Computed values

[transition-state theory on HSE06-D3(BJ)//r2SCAN+rVV10 (no better than guessing on published processes)] chlorine-terminated silicon (100) (2×1, one chlorine per dimer atom) compared to amorphous SiO2 with 4.1 OH groups per square nanometer, initial uptake of RuO4 with no inhibitor, precursor partial pressure 10 Pa (remark: r2SCAN+rVV10 missed its lab check on sticking probabilities; first steps on ideal surfaces, not a film's selectivity; one patch of a glass that a learned potential made; the limits are for a further step that takes 1 s or no time; the slab has a lower form; this approach missed its lab check on selectivity; uptake on Cl-terminated Si may be too high): lower limit of log10 of the uptake rate on Cl-terminated Si over that on SiO2 (150 °C) = 13.4, lower limit of log10 of the uptake rate on Cl-terminated Si over that on SiO2 (250 °C) = 11.6, lower limit of log10 of the uptake rate on Cl-terminated Si over that on SiO2 (350 °C) = 10.4, upper limit of log10 of the uptake rate on Cl-terminated Si over that on SiO2 (150 °C) = 25.0, upper limit of log10 of the uptake rate on Cl-terminated Si over that on SiO2 (250 °C) = 23.3, upper limit of log10 of the uptake rate on Cl-terminated Si over that on SiO2 (350 °C) = 22.2
[rev-vdW-DF2//r2SCAN+rVV10] amorphous HfO2 with 6.7 OH per nm², reaction O-H* + Y(MeCp)3 → O-Y(MeCp)2* + MeCpH (Y(MeCp)3 = tris(methylcyclopentadienyl)yttrium), 1.19 nm² cell (remark: not checked against measurements; one patch of a glass that a learned potential made; the gaseous product is hardly bound there): reaction energy (from the separated reactants to the adsorbed products) = -1.16 eV
[rev-vdW-DF2//r2SCAN+rVV10] clean (111) facet of Cu, reaction Ru(EtCp)(dmpd) → C14H19Ru* + H* (by C-H scission; Ru(EtCp)(dmpd) = (2,4-dimethylpentadienyl)(ethylcyclopentadienyl)ruthenium) at a full inhibitor layer of 3-hexyne (bound by hexyne → C6H9* + ½ H2; 2.7 per nm²), less one molecule per cell,, 1.48 nm² of surface per supercell (remark: not checked against measurements; the inhibitors move aside, over an unknown barrier): reaction energy (from the separated reactants to the adsorbed products) = 0.24 eV
[transition-state theory on HSE06-D3(BJ)//r2SCAN+rVV10] bare amorphous Al2O3, tricarbonyl(trimethylenemethane)ruthenium adsorbed on a full inhibitor layer of aniline (bound by aniline → C6H6N* + H*; 2.7 per nm²), less one molecule per cell,, 1.11 nm² cell (remark: not checked against measurements; one patch of a glass that a learned potential made; with estimated vibrations): Arrhenius activation energy of molecular desorption (250 °C) = 0.97 eV, log10 of the rate constant of molecular desorption in s⁻¹ (150 °C) = 6.0, log10 of the rate constant of molecular desorption in s⁻¹ (250 °C) = 8.2, log10 of the rate constant of molecular desorption in s⁻¹ (350 °C) = 9.7
[transition-state theory on optB88-vdW//r2SCAN+rVV10] bare W(110), reaction [C4H9S]* + SiH3(NiPr2) → NiPr2* + [C4H9S]SiH3 (SiH3(NiPr2) = (diisopropylamino)silane) at a full inhibitor layer of butanethiol (bound by BuSH → C4H9S* + ½ H2; 6.1 per nm²), less one molecule per cell,, 1.48 nm² cell, gas at 10 Pa (remark: not checked against measurements; from a constrained structure, not a true saddle; the reference layer relaxed to a lower form; with estimated vibrations): log10 of the rate constant of the reaction from the adsorbed state in s⁻¹ (250 °C) = -19.6
[transition-state theory on HSE06-D3(BJ)//r2SCAN+rVV10] amorphous WO3 with 4.1 OH·nm⁻² representing the native oxide on tungsten, following the surface reaction O-H* + MoOCl4 → O-MoOCl3* + HCl, reaction MoOCl3* + H2 → MoHOCl2* + HCl, 1.46 nm² surface unit cell, gas-phase pressure of 10 Pa (remark: not checked against measurements; one patch of a glass that a learned potential made; the precursor's own reaction is doubtful; the reference surface relaxed to a lower form): log10 of the net rate per site in s⁻¹, ignoring competing reactions (150 °C) = -12.3, log10 of the net rate per site in s⁻¹, ignoring competing reactions (250 °C) = -9.5, log10 of the net rate per site in s⁻¹, ignoring competing reactions (350 °C) = -7.6, log10 of the net rate per site in s⁻¹, ignoring competing reactions (450 °C) = -6.2
[transition-state theory on optB88-vdW//r2SCAN+rVV10] clean (111) facet of Ir, tricarbonyl(trimethylenemethane)ruthenium adsorbed on a full inhibitor layer of aniline (bound by aniline → aniline*; 1.3 per nm²), 1.59 nm² of surface per supercell (remark: not checked against measurements; with estimated vibrations): Arrhenius activation energy of molecular desorption (250 °C) = 0.82 eV, log10 of the rate constant of molecular desorption in s⁻¹ (150 °C) = 9.1, log10 of the rate constant of molecular desorption in s⁻¹ (250 °C) = 11.0, log10 of the rate constant of molecular desorption in s⁻¹ (350 °C) = 12.2
[transition-state theory on optB88-vdW//r2SCAN+rVV10] bare NiAl(110) slab, reaction Ru(EtCp)2 → C14H17Ru* + H* (by C-H scission; Ru(EtCp)2 = bis(ethylcyclopentadienyl)ruthenium) at a full inhibitor layer of butanethiol (bound by BuSH → C4H9S* + ½ H2; 6.5 per nm²), less one molecule per cell,, 0.92 nm² surface unit cell, gas-phase pressure of 10 Pa (remark: not checked against measurements; a higher saddle may lie on the way; a lower path may exist; assumes that the H is carried off; the reference layer relaxed to a lower form; with estimated vibrations): log10 of the net rate per site in s⁻¹, ignoring competing reactions (150 °C) = -35.4, log10 of the net rate per site in s⁻¹, ignoring competing reactions (250 °C) = -28.7, log10 of the net rate per site in s⁻¹, ignoring competing reactions (350 °C) = -24.1
[transition-state theory on optB88-vdW//r2SCAN+rVV10] hydroxylated w-ZnO(0001) with 5.6 bridging OH nm⁻², reaction MoO2Cl2 → MoO2Cl* + Cl* at a full inhibitor layer of (dimethylamino)trimethylsilane (bound by SiMe3(NMe2) + H* → SiC3H9* + C2H7N; 2.8 per nm²), less one molecule per cell,, 1.44 nm² surface unit cell, gas-phase pressure of 10 Pa (remark: not checked against measurements; the polar slab has an unscreened field; with estimated vibrations): Arrhenius activation energy of the reaction from the adsorbed state (400 °C) = 0.50 eV, log10 of the rate constant of the reaction from the adsorbed state in s⁻¹ (400 °C) = 9.5, log10 of the reverse rate constant in s⁻¹ (400 °C) = 6.9, log10 of the forward rate per site in s⁻¹, ignoring the reverse reaction (400 °C) = 4.2
[HSE06-D3(BJ)//r2SCAN+rVV10] dimerized Ge(100)-(2×1) surface saturated with one H atom per dimer atom, reaction MoF6 → MoF5* + F*, 1.28 nm² of surface per supercell (remark: not checked against measurements): reaction energy (from the separated reactants to the adsorbed products) = 0.11 eV
[ωB97M-V//r2SCAN+rVV10] amorphous SiO2 with 4.1 OH per nm², reaction O-[C5H10F3Si]* + Ru(EtCp)2 → O-Ru(EtCp)* + [C5H10F3Si]EtCp (Ru(EtCp)2 = bis(ethylcyclopentadienyl)ruthenium) at a full inhibitor layer of (dimethylamino)dimethyl(3,3,3-trifluoropropyl)silane (bound by SiMe2(C2H4CF3)(NMe2) + H* → SiC5H10F3* + C2H7N; 2.1 per nm²), less one molecule per cell,, 1.45 nm² cell (remark: not checked against measurements; one patch of a glass that a learned potential made; the slab has a lower form): reaction energy (from the separated reactants to the adsorbed products) = 2.11 eV
[transition-state theory on optB88-vdW//r2SCAN+rVV10] a-Si3N4 slab terminated by NH2 (4.3 nm⁻²) and NH (4.3 nm⁻²), reaction N-H* + Ru(EtCp)2 → N-Ru(EtCp)* + EtCpH (Ru(EtCp)2 = bis(ethylcyclopentadienyl)ruthenium) at a full inhibitor layer of octylphosphonic acid (bound by OctPO3H2 + NH2* → PC8H18O3* + NH3; 4.3 per nm²), less one molecule per cell,, 1.16 nm² surface unit cell, gas-phase pressure of 10 Pa (remark: not checked against measurements; from a constrained structure, not a true saddle; its edge-sharing tetrahedra may be unusually reactive; one patch of a glass that a learned potential made; the final products' energy is unknown; the reference layer relaxed to a lower form; the slab has a lower form; with estimated vibrations): log10 of the net rate per site in s⁻¹, ignoring competing reactions (150 °C) = -72.7, log10 of the net rate per site in s⁻¹, ignoring competing reactions (250 °C) = -59.1, log10 of the net rate per site in s⁻¹, ignoring competing reactions (350 °C) = -49.8
[transition-state theory on optB88-vdW//r2SCAN+rVV10] bare TiN(100) slab, reaction [CH3O]* + Mo(CO)6 → [CH3O]Mo(CO)5* + CO at a full inhibitor layer of trimethoxy(propyl)silane (bound by Si(nPr)(OMe)3 → SiC5H13O2* + CH3O*; 1.7 per nm²), less one molecule per cell,, 1.78 nm² surface unit cell, gas-phase pressure of 10 Pa (remark: not checked against measurements; an upper limit; with estimated vibrations): log10 of the reaction probability per collision (250 °C) = 0.0
[transition-state theory on rev-vdW-DF2//r2SCAN+rVV10] clean (0001) facet of Ru, reaction Ru(tmm)(CO)3 → Ru(tmm)(CO)2* + CO* (Ru(tmm)(CO)3 = tricarbonyl(trimethylenemethane)ruthenium) at a full inhibitor layer of diethyl disulfide (bound by Et2S2 → 2 C2H5S*; 2.5 per nm²), less one molecule per cell,, 1.57 nm² surface unit cell, gas-phase pressure of 10 Pa (remark: not checked against measurements; from a constrained structure, not a true saddle; the inhibitors move aside, over an unknown barrier; with estimated vibrations): log10 of the reverse rate constant in s⁻¹ (250 °C) = 9.5, log10 of the reaction probability per collision (250 °C) = 0.0
[optB88-vdW//r2SCAN+rVV10] clean (110) facet of Mo, reaction MoF6 → MoF4* + F* + F* at a full inhibitor layer of (dimethylamino)trimethylsilane (bound by SiMe3(NMe2) → SiC5H14N* + ½ H2; 2.0 per nm²), less one molecule per cell,, 1.54 nm² of surface per supercell (remark: not checked against measurements; other bonds change too): reaction energy (from the separated reactants to the adsorbed products) = -5.44 eV
[transition-state theory on rev-vdW-DF2//r2SCAN+rVV10] native oxide of molybdenum, modeled as amorphous MoO3 with 4.1 OH per nm², reaction Ru(tmm)(CO)3 → Ru(tmm)(CO)2* + CO (Ru(tmm)(CO)3 = tricarbonyl(trimethylenemethane)ruthenium) at a full inhibitor layer of ethanol (bound by EtOH + OH* → C2H5O* + H2O; 3.4 per nm²), less one molecule per cell,, 1.46 nm² surface unit cell, gas-phase pressure of 10 Pa (remark: not checked against measurements; from a constrained structure, not a true saddle; one patch of a glass that a learned potential made; with estimated vibrations): log10 of the rate constant of the reaction from the adsorbed state in s⁻¹ (250 °C) = -0.6
[HSE06-D3(BJ)//r2SCAN+rVV10] non-crystalline TiO2 with 4.1 surface OH groups per square nanometer, reaction Mo(C6H6)2 → Mo(C6H6)* + C6H6, 1.46 nm² of surface per supercell (remark: not checked against measurements; a structure isn't fully relaxed; one patch of a glass that a learned potential made): reaction energy (from the separated reactants to the separated products) = -0.03 eV
[r2SCAN+rVV10] OH-covered wurtzite CoO(0001) (5.7 bridging OH/nm²) as a model for the native oxide on Co, reaction O-H* + Ru(tmm)(CO)3 → O-Ru(CO)3(tmm·H)* (Ru(tmm)(CO)3 = tricarbonyl(trimethylenemethane)ruthenium) at a full inhibitor layer of (dimethylamino)trimethylsilane (bound by SiMe3(NMe2) + H* → SiC3H9* + C2H7N; 2.8 per nm²), less one molecule per cell,, 1.40 nm² of surface per supercell: Bader charge of the reacting O atom at the transition state = -1.19 e, Bader charge of the reacting H atom at the transition state = 0.42 e, Bader charge of the reacting Ru atom at the transition state = 1.06 e, Bader charge of the reacting C atom at the transition state = -0.19 e
[optB88-vdW//r2SCAN+rVV10] bare Pt(111), H2O adsorbed on a full inhibitor layer of 3-hexyne (bound by hexyne → C6H9* + ½ H2; 3.0 per nm²), 1.67 nm² cell (remark: r2SCAN+rVV10 missed its lab check on layers' densities and losses): molecular adsorption energy (negative if bound) = -0.28 eV
[transition-state theory on rev-vdW-DF2//r2SCAN+rVV10] amorphous Si2N2O slab bearing NH2 (1.7 nm⁻²), OH (3.4 nm⁻²) and NH (3.4 nm⁻²), reaction O-H* + Ru(PhEt)(Et-chd) → O-Ru(PhEt)(Et-chd·H)* (Ru(PhEt)(Et-chd) = (1-ethyl-1,4-cyclohexadiene)(ethylbenzene)ruthenium), 1.18 nm² surface unit cell, gas-phase pressure of 10 Pa (remark: this method missed its lab check on sticking probabilities; a lower path may exist; its edge-sharing tetrahedra may be unusually reactive; one patch of a glass that a learned potential made; the slab has a lower form): Arrhenius activation energy of the reaction from the adsorbed state (250 °C) = 1.50 eV, log10 of the rate constant of the reaction from the adsorbed state in s⁻¹ (250 °C) = -2.3, log10 of the reverse rate constant in s⁻¹ (250 °C) = 5.5, log10 of the forward rate per site in s⁻¹, ignoring the reverse reaction (250 °C) = -9.5
[optB88-vdW//r2SCAN+rVV10] Cu2O(100) with 5.6 bridging OH per nm² (a model of copper's native oxide), carrying the product of Ru(C6H6)(chd) → C12H13Ru* + H* (by C-H scission, and then H2O leaves to the gas, taking the surface's OH with it), reaction Ru(chd)(C6H5)* + H2 → Ru(C6H5)(H2)* + chd (with the co-reactant's H-H bond parted), 1.43 nm² of surface per supercell (remark: not checked against measurements; the precursor's own reaction is doubtful): reaction energy (from the separated reactants to the adsorbed products) = 0.44 eV, reaction energy (from the separated reactants to the separated products) = 1.25 eV, desorption energy of the gaseous product = 0.82 eV
[transition-state theory on rev-vdW-DF2//r2SCAN+rVV10] bare C54-TiSi2(001), reaction C4H7O* → C3H7* + CO* at a full inhibitor layer of butanal (bound by butanal → C4H7O* + H*; 3.8 per nm²), 1.57 nm² cell (remark: r2SCAN+rVV10 missed its lab check on layers' densities and losses; the product can fall back, so it assumes a further step that takes 1 s; the products may lie far above their lowest places; the slab has a lower form; with estimated vibrations): log10 of the net rate per site in s⁻¹, ignoring competing reactions (150 °C) = -13.8, log10 of the net rate per site in s⁻¹, ignoring competing reactions (250 °C) = -11.2, log10 of the net rate per site in s⁻¹, ignoring competing reactions (350 °C) = -9.4, log10 of the net rate per site in s⁻¹, ignoring competing reactions (450 °C) = -8.1
[r2SCAN+rVV10] disordered RuO2 layer on Ru(0001), with 3.8 OH per nm² (a model of ruthenium's native oxide), reaction O-H* + CoCp2 → O-Co(C5H5)* + CpH (CoCp2 = bis(cyclopentadienyl)cobalt), 1.57 nm² cell (remark: this method missed its lab check on barriers; one patch of a glass that a learned potential made): transition-state energy (relative to the separated reactants) = -0.06 eV
[transition-state theory on r2SCAN+rVV10 (no better than guessing on published processes)] hydrogen-terminated germanium (100) (2×1, one hydrogen per dimer atom) compared to amorphous SiO2 with 4.1 OH groups per square nanometer, initial uptake of (tert-butyl)phosphine with no inhibitor, precursor partial pressure 10 Pa (remark: this method missed its lab check on sticking probabilities; first steps on ideal surfaces, not a film's selectivity; one patch of a glass that a learned potential made; the limits are for a further step that takes 1 s or no time; the slab has a lower form; this approach missed its lab check on selectivity; uptake on SiO2 may be too low): lower limit of log10 of the uptake rate on H-terminated Ge over that on SiO2 (400 °C) = 3.3, lower limit of log10 of the uptake rate on H-terminated Ge over that on SiO2 (500 °C) = 2.6, lower limit of log10 of the uptake rate on H-terminated Ge over that on SiO2 (600 °C) = 2.4, upper limit of log10 of the uptake rate on H-terminated Ge over that on SiO2 (400 °C) = 10.3, upper limit of log10 of the uptake rate on H-terminated Ge over that on SiO2 (500 °C) = 9.1, upper limit of log10 of the uptake rate on H-terminated Ge over that on SiO2 (600 °C) = 8.2